* monoclinic Cd2Zn3Se2Te3 (Cm), (010) slab, 6.4 Å slab: HSE06 hybrid DFT computed smallest valence-to-conduction band gap at the same k-point 2.469 eV
* InAl4PSb4 (I-4), (100) surface, 19.2 Å film: HSEsol computed smallest valence-to-conduction band gap at the same k-point 1.146 eV
* hexagonal ordered In1.5Al0.5O3 (P-6m2), (11-20) slab, 6.8 Å slab: r2SCAN meta-GGA computed smallest valence-to-conduction band gap at the same k-point 1.638 eV
* rhombohedral NaInSe2 (R-3m), (11-20) slab, 7.9 Å slab: r2SCAN meta-GGA computed smallest valence-to-conduction band gap at the same k-point 2.313 eV
* tetragonal Na4InBr5 (I4/m): sX-LDA computed smallest valence-to-conduction band gap at the same k-point 3.008 eV
* rhombohedral Cs4BeP2 (R-3m), (11-20) slab, 6.0 Å slab: HSE06 hybrid DFT computed smallest valence-to-conduction band gap at the same k-point 0.923 eV
* trigonal Na6OTe2 (P-3m1), (10-10) slab, 11.8 Å slab: HSE12s computed smallest valence-to-conduction band gap at the same k-point 2.101 eV
* HfSiC2 (Pmc21): DFT-LDA computed smallest valence-to-conduction band gap at the same k-point 0.387 eV
* orthorhombic Na3BrI2 (Immm): HSEsol computed smallest valence-to-conduction band gap at the same k-point 4.440 eV
* trigonal Cs2Sb2Al2O7 (P-3m1): HSE06 hybrid DFT computed smallest valence-to-conduction band gap at the same k-point 4.852 eV
* monoclinic CsAuSe3 (C2/c), (001) slab, 14.1 Å slab: BLYP computed smallest valence-to-conduction band gap at the same k-point 1.631 eV
* BeZnS2, (010) film, about 12 Å thick ({10-10} on the underlying hexagonal axes): HSE06 hybrid DFT computed smallest valence-to-conduction band gap at the same k-point 4.388 eV